DFT results

Calculations on the (20-1) surface of Y2Co3Si5 (yttrium cobalt silicide) in C2/c with DFT-r2SCAN yield an electron work function of 4.03 eV.
Calculations on HfW intermetallic in Cmmm with DFT-r2SCAN yield a shear modulus of 60 GPa and an E of 163 GPa.